Computed values

Sc7Rh2Se2, slab cut parallel to the (010) plane, ≈14-Å-thick layer, indices in the ordered crystal's lattice basis by GGA-PBEsol => lattice constant a 3.609 angstrom, lattice parameter b 8.507 angstrom, nearest-neighbor distance averaged over all atoms 2.621 angstrom, vertical distance between the top and bottom atoms 12.33 angstrom
δ′-dititanium nitride, Nb substitutional on Ti, 1 of 20 replaced by r2SCAN meta-GGA => lattice constant a 4.140 angstrom, unit-cell parameter c 8.849 angstrom, mean dopant–neighbour distance over the 3 closest atoms 2.145 angstrom, ΔV_atom/V_atom 0.508 %
CuGaTe2 (P3m1) by r2SCAN meta-GGA => lattice constant a 4.266 angstrom, unit-cell parameter c 6.998 angstrom, density 5.849 g/cm3, nearest-neighbor distance averaged over all atoms 2.568 angstrom, mean bond length at the Ga site for 4-fold coordination 2.689 angstrom; vs measured: CuGaTe2 (chalcopyrite, I-42d): density = 5.99 g/cm³
PdTl2F6 (P-3m1), In substituting for Tl, 1 in 6 by HSE06 hybrid DFT => lattice constant a 6.016 angstrom, ΔV_atom/V_atom 0.302 %
RbMgSbBr6 (P312), Cl substituting for Br, 5.56% Cl by HSE06 hybrid DFT => lattice constant a 7.122 angstrom, unit-cell parameter c 7.698 angstrom, mean dopant–neighbour distance over the 2 closest atoms 2.597 angstrom, ΔV_atom/V_atom -0.856 %
MgSc3Ru2 (P4/mmm), Ag substitutional on Mg, dopant: Ag, 25% by r2SCAN meta-GGA => lattice constant a 3.236 angstrom, unit-cell parameter c 10.58 angstrom, mean dopant–neighbour distance over the 12 closest atoms 3.189 angstrom, ΔV_atom/V_atom -2.307 %
AgTlS (Pnma) by r2SCAN meta-GGA => lattice constant a 9.238 angstrom, lattice parameter b 4.401 angstrom, unit-cell parameter c 7.178 angstrom
Heusler TiCo2Al (Fm-3m), Ta substituting for Ti, 1 in 8 by r2SCAN meta-GGA => lattice constant a 5.817 angstrom, mean dopant–neighbour distance over the 8 closest atoms 2.526 angstrom, ΔV_atom/V_atom 0.940 %
magnesium chromite (MgCr2O4) (I41/amd), Pt substitutional on Cr, 1 of 8 replaced by GGA-PBEsol => lattice constant a 5.965 angstrom, unit-cell parameter c 8.197 angstrom, mean dopant–neighbour distance over the 6 closest atoms 2.114 angstrom, ΔV_atom/V_atom 2.328 %
TiPtS3Te (P3m1), As substitutional on S (site 3 of 3), dopant: As, 8.33% by r2SCAN+D3(BJ) => lattice constant a 3.559 angstrom, unit-cell parameter c 11.46 angstrom, mean dopant–neighbour distance over the 3 closest atoms 2.481 angstrom, ΔV_atom/V_atom -0.170 %
AgFeZr2F11 (C2/m), Sb substitutional on Zr, 1 of 4 replaced by r2SCAN meta-GGA => lattice constant a 9.501 angstrom, lattice parameter b 6.928 angstrom, unit-cell parameter c 7.671 angstrom, mean dopant–neighbour distance over the 7 closest atoms 2.250 angstrom, ΔV_atom/V_atom -2.055 %
In3Al3PAs5 (Pm), S substitutional on As (site 3 of 5), 1 of 10 replaced by r2SCAN meta-GGA => lattice constant a 7.161 angstrom, lattice parameter b 4.117 angstrom, unit-cell parameter c 10.19 angstrom, mean dopant–neighbour distance over the 4 closest atoms 2.583 angstrom, ΔV_atom/V_atom -0.220 %
diamond-cubic germanium (Fd-3m), substitutional Ru impurity, 1 of 54 replaced by r2SCAN meta-GGA => lattice constant a 5.667 angstrom, mean dopant–neighbour distance over the 4 closest atoms 2.383 angstrom, ΔV_atom/V_atom -0.350 %
Y2FePt3Ge4 (P-4m2), Pd substitutional on Pt (4-fold site), 1 of 12 replaced by r2SCAN meta-GGA => lattice constant a 4.119 angstrom, unit-cell parameter c 10.46 angstrom, mean dopant–neighbour distance over the 4 closest atoms 2.441 angstrom, ΔV_atom/V_atom -0.018 %
Cd3ZnSe3Te (R3m) by HSE06 hybrid DFT => lattice constant a 8.661 angstrom, unit-cell parameter c 10.68 angstrom
HfCu4Zn4 (I4/mmm), In substituting for Zn, 1 in 12 by r2SCAN meta-GGA => lattice constant a 8.508 angstrom, unit-cell parameter c 3.497 angstrom, mean dopant–neighbour distance over the 12 closest atoms 2.770 angstrom, ΔV_atom/V_atom 2.365 %
Y2CoPdC (C2/m) by r2SCAN meta-GGA => lattice constant a 7.021 angstrom, lattice parameter b 7.022 angstrom, unit-cell parameter c 3.574 angstrom, density 6.694 g/cm3, nearest-neighbor distance averaged over all atoms 2.319 angstrom, mean bond length at the Pd site for 8-fold coordination 3.059 angstrom
Hf2Ni12P7 (P-6), Ta substitutional on Hf (15-fold site), 1 of 4 replaced by r2SCAN meta-GGA => lattice constant a 8.936 angstrom, unit-cell parameter c 3.524 angstrom, mean dopant–neighbour distance over the 15 closest atoms 2.839 angstrom, ΔV_atom/V_atom -0.562 %
Ta2TiPt2Se10 (Cm) by r2SCAN+D3(BJ) => lattice constant a 21.93 angstrom, lattice parameter b 3.584 angstrom, unit-cell parameter c 8.656 angstrom, density 8.000 g/cm3, nearest-neighbor distance averaged over all atoms 2.517 angstrom, β angle of the conventional unit cell 104.1 °
Nb5B2P (Fmmm) by r2SCAN meta-GGA => lattice constant a 8.774 angstrom, lattice parameter b 8.775 angstrom, unit-cell parameter c 11.53 angstrom
IrPt (P4/nmm) by r2SCAN meta-GGA => lattice constant a 2.742 angstrom, unit-cell parameter c 7.854 angstrom
NbPd2Al (P4/mmm), Ge substitutional on Al, 1 of 8 replaced by r2SCAN meta-GGA => lattice constant a 2.879 angstrom, unit-cell parameter c 7.306 angstrom, mean dopant–neighbour distance over the 12 closest atoms 2.693 angstrom, ΔV_atom/V_atom 0.323 %
Cu2PdGeSe4 (I-42m) by r2SCAN meta-GGA => lattice constant a 5.715 angstrom, unit-cell parameter c 10.63 angstrom
YHfCoAs2 (P63mc) by r2SCAN meta-GGA => lattice constant a 4.037 angstrom, unit-cell parameter c 13.25 angstrom, density 8.453 g/cm3, nearest-neighbor distance averaged over all atoms 2.555 angstrom, separation of the closest pair of atoms 2.423 angstrom
TaMoN (P4/nmm) by r2SCAN meta-GGA => lattice constant a 3.077 angstrom, unit-cell parameter c 7.815 angstrom; vs measured: a = 3.081, c = 7.8 Å (Z phase, filled θ-CuTi type)
Hf3Ge2 (P4/mbm) by r2SCAN meta-GGA => lattice constant a 7.116 angstrom, unit-cell parameter c 3.701 angstrom; vs measured: a = 7.06, c = 3.72 Å (U3Si2 type)
BaCa4Mg (P4/mmm), Sn substituting for Mg, 1 in 4 by r2SCAN meta-GGA => lattice constant a 4.052 angstrom, unit-cell parameter c 15.43 angstrom, mean dopant–neighbour distance over the 8 closest atoms 3.355 angstrom, ΔV_atom/V_atom -1.186 %
rhombohedral lanthanum aluminium oxide, Pb substitutional on Al, dopant: Pb, 7.14% by r2SCAN meta-GGA => lattice constant a 5.446 angstrom, unit-cell parameter c 13.22 angstrom, mean dopant–neighbour distance over the 6 closest atoms 2.186 angstrom, ΔV_atom/V_atom 3.787 %
Ti7VSi8 (Pmmm), Al substituting for Si (next to 4 Si, 7 Ti and 1 V), 1 in 16 by r2SCAN meta-GGA => lattice constant a 4.119 angstrom, lattice parameter b 7.250 angstrom, unit-cell parameter c 7.624 angstrom, mean dopant–neighbour distance over the 12 closest atoms 2.732 angstrom, ΔV_atom/V_atom 0.410 %
Ta3Mo2Rh (P4/mmm), Fe substitutional on Mo, 1 of 8 replaced by r2SCAN meta-GGA => lattice constant a 3.208 angstrom, unit-cell parameter c 9.500 angstrom, mean dopant–neighbour distance over the 14 closest atoms 2.936 angstrom, ΔV_atom/V_atom -1.093 %
TiV8Mo3 (P3m1), W substituting for Mo (next to 3 Mo, 1 Ti and 12 V), 1 in 9 by r2SCAN meta-GGA => lattice constant a 4.970 angstrom, unit-cell parameter c 7.990 angstrom, mean dopant–neighbour distance over the 16 closest atoms 2.919 angstrom, ΔV_atom/V_atom -0.041 %
stannite-type Cu2HgSiTe4, Pd substitutional on Cu, dopant: Pd, 12.5% by r2SCAN meta-GGA => lattice constant a 6.142 angstrom, unit-cell parameter c 11.94 angstrom, mean dopant–neighbour distance over the 4 closest atoms 2.621 angstrom, ΔV_atom/V_atom 0.495 %